Calculated properties

compound, symmetry, case, method, remark, result
YSc2InN4, "I4/mmm, no. 139", "(100) surface, film thickness 9.3 Å", DFT (r2SCAN), -, mean nearest-neighbour distance 2.238 Å; film thickness (nucleus to nucleus) 7.202 Å; shortest interatomic distance 2.163 Å
NbWN2I2, Cm, "sheet, 1 layer", PBE+D3(BJ), "doubtful: the cells may differ in a second way, such as a distortion that only some of them made, so their differences needn't come from the stated change", mean nearest-neighbour distance 2.311 Å; separation of the outermost nuclei along the surface normal 5.411 Å; lattice parameter a 3.275 Å; lattice parameter b 5.069 Å
geikielite (MgTiO3), R-3, "(0001) surface, 9.2 Å film", DFT (PBEsol), -, mean nearest-neighbour distance 1.888 Å; film thickness (nucleus to nucleus) 7.277 Å; shortest interatomic distance 1.836 Å
MgLiSn, "F-43m, no. 216", "(110) surface, film thickness 9.0 Å", DFT (PBEsol), -, mean nearest-neighbour distance 2.767 Å; film thickness (nucleus to nucleus) 7.388 Å; shortest interatomic distance 2.644 Å